DFT results

When K2LiBO3 (C2/m) is calculated with r2SCAN, the total magnetic moment per atom is 0.00 μB/atom.
When AlCrVO7 (P2_1/c) is calculated with r2SCAN, the total magnetic moment per atom is 0.00 μB/atom.